DFT results

1. RbBi2 (space group Fd-3m): r2SCAN0 energy of formation -0.32 eV/atom
2. chalcopyrite CuGaSe2 (space group I-42d): BEEF-vdW energy of formation -0.48 eV/atom; vs experiment: formation enthalpy -0.8203 eV/atom